Formula; Space group; Method; Plasma frequency [eV]; Fermi-surface rms average of vF [×10⁵ m/s]; λ × ρ0 [×10⁻¹⁶ Ω m²]; Minimum plasma frequency [eV]; Largest principal plasma frequency [eV]; ρ × λ (best axis) [×10⁻¹⁶ Ω m²]
Au₅Ge₂Sr₄; P2/m; r2SCAN; 3.26; 5.13; 25.6; 2.43; 4.01; 18.5
P₂S₃Sc₆Se; C2/m; r2SCAN; 3.76; 4.98; 18.5; 3.08; 4.40; 14.2
Sc3Au2Hg3; P-62m; r2SCAN; 4.78; 5.08; 11.7; 3.89; 6.18; 6.99
PtRhTi₂; C2/m; r2SCAN; 4.79; 4.22; 9.72; 4.48; 5.29; 8.88
AgAl₂Zn; R3̄m; r2SCAN; 7.48; 11.3; 10.7; 5.46; 8.31; 9.01
TaCuZn; I4mm; r2SCAN; 6.03; 6.55; 9.13; 4.73; 6.59; 7.51
Cu₄Pd₁₅Rh; P4/mmm; r2SCAN; 5.17; 3.73; 8.82; 4.71; 5.39; 8.03
Hf₂SbSe₂; R3̄m; r2SCAN+rVV10; 3.05; 4.79; 25.8; 0.81; 3.69; 17.7
Pt₃Si₂Y; C2/m; r2SCAN; 2.72; 3.13; 23.6; 1.98; 3.10; 19.1
Ca₂GaSn; Amm2; r2SCAN; 2.58; 5.16; 40.3; 1.35; 3.90; 18.4
IrNiPt₂; R3m; r2SCAN; 5.84; 4.41; 7.02; 3.07; 6.81; 5.28
Ca₂O₆OsPb; R3; r2SCAN; 0.96; 1.19; 68.3; 0.93; 1.01; 68.0
Cl₆IrLiNa; P3̄1c; r2SCAN; 0.64; 1.16; 146; 0.64; 0.65; 137
Fe₂Ti₃; P4/mmm; r2SCAN; 3.14; 3.04; 17.7; 2.26; 3.49; 14.3
Ho5Rh3; P63/mcm; r2SCAN; 2.38; 2.64; 26.0; 2.21; 2.70; 18.6
IrPd5Al6; Immm; r2SCAN; 5.85; 7.11; 10.9; 5.45; 6.11; 9.59
CaY2Si2; P4/mbm; r2SCAN; 2.08; 3.46; 40.2; 2.03; 2.18; 34.8
Ca2FeNi3Ge4; P-4m2; r2SCAN; 2.85; 3.30; 22.0; 1.66; 3.29; 17.0
AlBaCu₂S₄; I222; r2SCAN; 0.30; 1.22; 738; 0.17; 0.39; 456
Li₃Nb₄O₁₂Zn; P1; r2SCAN; 2.07; 2.52; 30.3; 1.64; 2.50; 21.4
Al₂Rh₃Zr; P4/mmm; r2SCAN; 5.15; 6.03; 12.5; 4.90; 5.61; 11.1
CHf₆O; P3̄1c; r2SCAN; 1.77; 3.24; 52.8; 1.53; 2.18; 36.8
Hf₃In₃Ir₂; P6̄2m; r2SCAN; 3.21; 5.12; 26.7; 2.08; 4.72; 13.3
HfZr2TaN4; P2/m; r2SCAN; 8.25; 9.31; 6.97; 7.66; 8.55; 6.57
Hf₃P₃Pd₄; Pnma; r2SCAN; 1.88; 2.24; 34.1; 1.61; 2.03; 28.1
BaYCoMnO5; Cm; r2SCAN+U; 2.34; 5.01; 46.1; 0.06; 2.90; 30.3
CaSb3; C2/m; r2SCAN+rVV10; 2.48; 6.23; 52.5; 1.40; 3.04; 35.9
Sb₃TeY₄; Pmmm; r2SCAN+rVV10; 3.60; 7.81; 30.0; 3.54; 3.70; 28.8
Ca₃Rh₄Sb₄; Immm; r2SCAN; 3.10; 3.38; 19.2; 2.68; 3.75; 13.5
B₄TiV₂; Immm; r2SCAN; 3.26; 4.65; 23.1; 3.10; 3.42; 20.3
Ag₄In₈La; I4/mmm; r2SCAN; 4.75; 7.39; 17.2; 4.49; 5.25; 14.3
BaEu₂NiO₅; Immm; r2SCAN+U; 0.71; 0.94; 115; 0.53; 0.90; 99.9